DFT results

Task: estimate the r²SCAN+U result for Sr<sub>3</sub>Nb<sub>2</sub>VO<sub>9</sub> (space group P-3m1, No. 164).
Answer: VB1–VB2 splitting in the spin channel of the VBM 0.09 eV

Task: estimate the r2SCAN meta-GGA result for VFeSi2 (space group Immm).
Answer: total magnetic moment per atom 0.00 μ_B/atom

Task: estimate the r²SCAN+rVV10 result for Fr2ZrI6 (space group Fm-3m).
Answer: electron DOS mass m<sub>de</sub> 4.3 m₀, effective DOS N<sub>c</sub> (T = 300 K) 2.3e+20 per cm³, energy separation to the next conduction band 0.00 eV, hole effective mass m<sub>h</sub>* 1.2 m₀, density-of-states mass m<sub>d</sub>* for holes 4.7 m₀ and valence band effective density of states N<sub>v</sub> at 300 K 2.6e+20 per cm³

Q: What does r2SCAN meta-GGA give for Ta<sub>2</sub>Cr<sub>4</sub>C<sub>3</sub>As<sub>3</sub> (space group C2/c, No. 15)?
A: The Drude plasma frequency is 1.50 eV, the √⟨v_F²⟩ is 1.55 ×10⁵ m/s, the electrical resistivity times electron MFP is 35.8 ×10⁻¹⁶ Ω m², the lowest plasma frequency ω<sub>p</sub> is 1.28 eV, the maximum plasma energy ħω_p is 1.70 eV and the ρ × λ (best axis) is 30.9 ×10⁻¹⁶ Ω m².

Q: What does r²SCAN+rVV10 give for C<sub>7</sub>H<sub>4</sub>FeN<sub>3</sub>O<sub>2</sub>S<sub>2</sub> (space group P-1, No. 2)?
A: The 45 component of the elastic stiffness tensor in Voigt notation is -1.1 GPa, the 46 component of the elastic stiffness tensor in Voigt notation is -0.6 GPa and the 56 component of the elastic stiffness tensor in Voigt notation is -0.8 GPa.

Q: What does r2SCAN meta-GGA give for Ba2Zn6In (space group P-3m1)?
A: The Drude plasma frequency is 4.34 eV, the √⟨v_F²⟩ is 5.87 ×10⁵ m/s, the electrical resistivity times electron MFP is 17.2 ×10⁻¹⁶ Ω m², the lowest plasma frequency ω<sub>p</sub> is 3.99 eV, the maximum plasma energy ħω_p is 4.51 eV and the ρ × λ (best axis) is 16.3 ×10⁻¹⁶ Ω m².

Q: What does r2SCAN meta-GGA give for Ca<sub>3</sub>Pd<sub>2</sub>In<sub>3</sub> (space group P-62m, No. 189)?
A: The Drude plasma frequency is 4.40 eV, the √⟨v_F²⟩ is 6.17 ×10⁵ m/s, the electrical resistivity times electron MFP is 19.2 ×10⁻¹⁶ Ω m², the lowest plasma frequency ω<sub>p</sub> is 3.58 eV, the maximum plasma energy ħω_p is 5.70 eV and the ρ × λ (best axis) is 11.4 ×10⁻¹⁶ Ω m².

Q: What does r2SCAN meta-GGA give for Sc<sub>3</sub>NbSn<sub>2</sub>C<sub>2</sub> (space group P3m1, No. 156)?
A: The worst-axis ρ<sub>0λ</sub> is 49.2 ×10⁻¹⁶ Ω m².

Task: estimate the r²SCAN shifted to the HSE06 gap result for K<sub>2</sub>PbCdO<sub>4</sub> (space group P2/m, No. 10).
Answer: calculated absorption onset energy minus bandgap 0.87 eV, lowest photon energy with direct absorption coefficient α<sub>dir</sub> ≥ 10 μm⁻¹ 3.49 eV, direct contribution to the absorption coefficient at 589 nm 0.00 per μm and ideal solar cell efficiency η (thickness L = 0.5 μm, direct absorption) 6.2 %

Task: estimate the r²SCAN+rVV10 result for C<sub>24</sub>H<sub>34</sub>N<sub>2</sub>O<sub>2</sub>Si<sub>2</sub> (space group P-1, No. 2).
Answer: mean atoms-in-molecules (AIM) basin volume for N 15.5 Å3, mean atoms-in-molecules (AIM) basin volume for H 7.0 Å3, mean atoms-in-molecules (AIM) basin volume for Si 4.2 Å3, mean atoms-in-molecules (AIM) basin volume for C 10.2 Å3 and mean atoms-in-molecules (AIM) basin volume for O 15.9 Å3

Task: estimate the HSE06 hybrid DFT result for Ba2GaSbS5 (space group Pnma).
Answer: calculated band-gap energy 3.06 eV

Q: What does r2SCAN meta-GGA give for PbS<sub>3</sub>O<sub>10</sub> (space group Pbcn, No. 60)?
A: The calculated smallest same-k valence-to-conduction gap with SOC is 4.82 eV.

Q: What does HSE06 hybrid DFT give for LiSrMoF<sub>6</sub> (space group P312, No. 149)?
A: The calculated smallest direct band-gap energy E<sub>g</sub>,dir is 4.84 eV.

Q: What does HSE06 hybrid DFT give for SnGe<sub>5</sub>Te<sub>7</sub> (space group Cmc2<sub>1</sub>, No. 36)?
A: The calculated band-gap energy is 0.00 eV.

Task: estimate the r2SCAN meta-GGA result for YSn<sub>2</sub> (space group Cmcm, No. 63).
Answer: Drude plasma frequency 5.04 eV, √⟨v_F²⟩ 8.13 ×10⁵ m/s, electrical resistivity times electron MFP 16.6 ×10⁻¹⁶ Ω m², lowest plasma frequency ω<sub>p</sub> 4.15 eV, maximum plasma energy ħω_p 5.97 eV and ρ × λ (best axis) 12.4 ×10⁻¹⁶ Ω m²

Q: What does r2SCAN meta-GGA give for U<sub>2</sub>AsN<sub>2</sub> (space group P-3m1, No. 164)?
A: The magnitude of the U spin magnetic moment with spin-orbit coupling is 1.15 μ_B, the magnitude of the As spin magnetic moment with spin-orbit coupling is 0.12 μ_B and the total spin magnetic moment with spin-orbit coupling is 2.73 μB per formula unit.